When SnSi4Ge5 (I-4, tetragonal) (+1% uniaxial strain along [001]) is calculated with r2SCAN meta-GGA, the mean transverse strain is -0.261 %.